{"formula": "monoclinic Ba6RhN2Cl3", "sg": "C2/m", "xc": "r²SCAN+rVV10", "principal EFG component Vzz at the Rh site [×10²¹ V/m²]": -1.96, "EFG asymmetry parameter η at the Rh site": 0.03, "principal EFG component Vzz at the N site [×10²¹ V/m²]": 0.93, "EFG asymmetry parameter η at the N site": 0.00, "absolute value of the nuclear quadrupole coupling constant of nitrogen [MHz]": 0.459, "maximum nitrogen nuclear quadrupole resonance (NQR) frequency [MHz]": 0.345}
{"formula": "tetragonal LaSnS", "sg": "P4/nmm", "xc": "r²SCAN+rVV10", "principal EFG component Vzz at the La site [×10²¹ V/m²]": 0.46, "EFG asymmetry parameter η at the La site": 0.00, "absolute value of the nuclear quadrupole coupling constant of lanthanum [MHz]": 2.31, "maximum lanthanum nuclear quadrupole resonance (NQR) frequency [MHz]": 0.494, "principal EFG component Vzz at the Sn site [×10²¹ V/m²]": -20.2, "EFG asymmetry parameter η at the Sn site": 0.00}
{"formula": "Na3AgCl4", "sg": "I4/mmm", "xc": "DFT (r2SCAN)", "principal EFG component Vzz at the Ag site [×10²¹ V/m²]": -0.47, "EFG asymmetry parameter η at the Ag site": 0.00}
{"formula": "tetragonal LaZnGeF", "sg": "P4/nmm", "xc": "DFT (r2SCAN)", "principal EFG component Vzz at the F site [×10²¹ V/m²]": 0.69, "EFG asymmetry parameter η at the F site": 0.00}
{"formula": "AgMgCr2O8", "sg": "C2/m", "xc": "DFT (r2SCAN)", "principal EFG component Vzz at the Cr site [×10²¹ V/m²]": 0.81, "EFG asymmetry parameter η at the Cr site": 0.15, "absolute value of the nuclear quadrupole coupling constant of chromium [MHz]": 2.93, "maximum chromium nuclear quadrupole resonance (NQR) frequency [MHz]": 1.47}
{"formula": "monoclinic Ba2GdTaO6", "sg": "C2/m", "xc": "DFT (r2SCAN)", "principal EFG component Vzz at the Ba site [×10²¹ V/m²]": -3.22, "EFG asymmetry parameter η at the Ba site": 0.60, "absolute value of the nuclear quadrupole coupling constant of barium [MHz]": 18.4, "maximum barium nuclear quadrupole resonance (NQR) frequency [MHz]": 9.71, "principal EFG component Vzz at the Gd site [×10²¹ V/m²]": -1.89, "EFG asymmetry parameter η at the Gd site": 0.94}
{"formula": "tetragonal Tl2CdSiSe4", "sg": "I-42m", "xc": "r²SCAN+rVV10", "principal EFG component Vzz at the Se site [×10²¹ V/m²]": 21.2, "EFG asymmetry parameter η at the Se site": 0.53}
{"formula": "monoclinic CuSc2NpO8", "sg": "C2/m", "xc": "r²SCAN+U", "remark": "Its Cu is formally divalent, but has no moment here. Opposed spins weren't tried, and may lie lower and have a far wider gap, so this state and its values may be false", "principal EFG component Vzz at the Cu site [×10²¹ V/m²]": -16.8, "EFG asymmetry parameter η at the Cu site": 0.17, "absolute value of the nuclear quadrupole coupling constant of copper [MHz]": 89.2, "maximum copper nuclear quadrupole resonance (NQR) frequency [MHz]": 44.8, "principal EFG component Vzz at the Sc site [×10²¹ V/m²]": -2.82, "EFG asymmetry parameter η at the Sc site": 0.13}
{"formula": "monoclinic CsRb2CrCl6", "sg": "P21/c", "xc": "r²SCAN+U+rVV10", "principal EFG component Vzz at the Cs site [×10²¹ V/m²]": 4.82, "EFG asymmetry parameter η at the Cs site": 0.80, "absolute value of the nuclear quadrupole coupling constant of cesium [MHz]": 0.400, "maximum cesium nuclear quadrupole resonance (NQR) frequency [MHz]": 0.080, "principal EFG component Vzz at the Rb site [×10²¹ V/m²]": 2.96, "EFG asymmetry parameter η at the Rb site": 0.74}
{"formula": "tetragonal NaPuMo2O8", "sg": "I-4", "xc": "r²SCAN+U", "principal EFG component Vzz at the Na site [×10²¹ V/m²]": -0.32, "EFG asymmetry parameter η at the Na site": 0.06, "absolute value of the nuclear quadrupole coupling constant of sodium [MHz]": 0.796, "maximum sodium nuclear quadrupole resonance (NQR) frequency [MHz]": 0.398}
{"formula": "tetragonal Ti4NbRh5", "sg": "P4/mmm", "xc": "DFT (r2SCAN)", "principal EFG component Vzz at the Nb site [×10²¹ V/m²]": -2.13, "EFG asymmetry parameter η at the Nb site": 0.00, "absolute value of the nuclear quadrupole coupling constant of niobium [MHz]": 16.5, "maximum niobium nuclear quadrupole resonance (NQR) frequency [MHz]": 2.75}
{"formula": "CoNi2As4", "sg": "C2/m", "xc": "DFT (r2SCAN)", "principal EFG component Vzz at the Co site [×10²¹ V/m²]": -2.64, "EFG asymmetry parameter η at the Co site": 0.33, "absolute value of the nuclear quadrupole coupling constant of cobalt [MHz]": 26.8, "maximum cobalt nuclear quadrupole resonance (NQR) frequency [MHz]": 5.69, "principal EFG component Vzz at the Ni site [×10²¹ V/m²]": 1.42, "EFG asymmetry parameter η at the Ni site": 0.15}